| formula | case | theory | remark | Mo 3d5/2 binding energy (referenced to the Fermi level, calibrated to one measured line) [eV] | Mo 3d5/2 chemical shift referenced to the substrate's own Mo 3d5/2 line [eV] |
|---|---|---|---|---|---|
| pristine molybdenum (110) substrate | surface Mo atom (bonded to 10 Mo, and to 2 Cl of the adsorbate; 0.1 Å above the adsorbate-free surface's top heavy atom) beside the adsorbed product of the step SiH2Cl* → SiH2* + Cl* (earlier: SiH2Cl2 dissociates at its bond to Cl), surface concentration Γ = 0.89 nm⁻² | RPBE ΔSCF on r2SCAN+rVV10 geometries | its lab check passed, but had no case like this; the product may have lower forms | 227.82 | -0.07 |